| crystal | symmetry | lab value | functional | Hill-averaged shear modulus G_H [GPa] | Young's modulus (Voigt–Reuss–Hill average) [GPa] | energy relative to the rock-salt phase [meV/atom] |
|---|---|---|---|---|---|---|
| magnesia | #223 | MgO (Fm-3m): shear modulus = 128 GPa (recommended reference value G0, fully dense); MgO (NaCl type, Fm-3m): Young's modulus = 310 GPa (polycrystal) | rigid-ion Morse (force field) | 20.28 | 56.75 | 260.7 |